Simulation summary

TiTa₂Ru₄Al (space group R3̄m) was studied in DFT (PBEsol), where its D(E) averaged from about 0.2 eV below to about 0.2 eV above EF equals 0.436 states/eV per atom, its Hill-averaged shear modulus GH equals 122.1 GPa, its Hill-averaged Young's modulus equals 316.2 GPa, its elastic tensor component C11 equals 419.8 GPa, its elastic tensor component C12 equals 173.8 GPa and its elastic tensor component C13 equals 178.6 GPa.

Within DFT (r2SCAN), BaAg₂BiAs (space group P4/nmm) (remark: doubtful) is found to have a D(E) averaged from about 0.2 eV below to about 0.2 eV above EF of 0.294 states/eV per atom.

Within r2SCAN+SOC, the (010) surface plane of VMo₃ (space group Immm) (8.7 Å film) (remark: doubtful) is found to have a D(E) averaged from about 0.2 eV below to about 0.2 eV above EF of 0.733 states/eV per atom.

A (001) slab of Mo (about 8 Å thick, with Fe for the outermost Mo) was studied in hybrid DFT (HSE06) (remark: doubtful), where its D(E) averaged from about 0.2 eV below to about 0.2 eV above EF equals 0.635 states/eV per atom and its spin polarization near the Fermi level equals 2.52 %.